Simulation summary

compound  symmetry  method  magnetization M [μ_B/atom]
AlFe₈  I4/mmm, tetragonal  r2SCAN meta-GGA  2.29
As₃Sc₄Te  Cmmm, orthorhombic  r2SCAN meta-GGA  0.00
Pd7Se2  P21/c  r2SCAN meta-GGA  0.00
KNb₃O₈  Cmcm, orthorhombic  HSE06 hybrid DFT  0.00
Ni₈Zn  I4/mmm, tetragonal  r2SCAN+rVV10  0.52
LaZnPb  P63/mmc  r2SCAN meta-GGA  0.00
AuTa₅  Cmmm, orthorhombic  r2SCAN meta-GGA  0.00
Mn₂RhSe₄  C2/m, monoclinic  r2SCAN meta-GGA  0.00
TlFeF6  R-3  HSE06 hybrid DFT  0.00
IrLaSc  P4/nmm, tetragonal  r2SCAN meta-GGA  0.00
In₃O₂Sr₉  P3̄m1, trigonal  r2SCAN meta-GGA  0.00
CaTiO3  R-3  r2SCAN+U  0.00